Simulation summary

crystal & space group & system & functional & result \\
\hline
CHf2N4 & P-3m1, No. 164 & - & DFT (PBEsol) & second-order elastic constant C13 115.4 GPa; second-order elastic constant C33 338.7 GPa; second-order elastic constant C44 16.15 GPa; Poisson's ratio (Hill) 0.412; polycrystalline longitudinal sound velocity 5.172 km s⁻¹; S-wave velocity of the polycrystalline material 2.001 km s⁻¹ \\
Ba2HN2 & C2/c, No. 15 & - & DFT (LDA) & density of states within about 0.2 eV of the Fermi energy 0.431 states/eV per atom \\
HfN6Ti4V & P3m1, No. 156 & - & N12 & volume per atom 9.4 Å3/atom \\
BaN2Pb2 & P-3m1, No. 164 & fixed BaCd2N2 cell & HISS+SOC & calculated direct band gap 0.851 eV \\
PPd2SnSr & I4mm, No. 107 & - & r2SCAN-L & heat of formation -0.73 eV/atom \\
AgCuLaY & P4mm, No. 99 & - & SCAN+rVV10 & heat of formation -0.29 eV/atom \\
Pd3Ge & Pm-3m & on the lattice of Pd3Sn & DFT (r2SCAN) & mean nearest-neighbor separation 2.829 Å; average nearest-neighbor distance at the 12-coordinate Ge site 2.829 Å \\
CaPdGa2Si & Imm2 & - & DFT (r2SCAN) & volume per atom 18.2 Å3/atom \\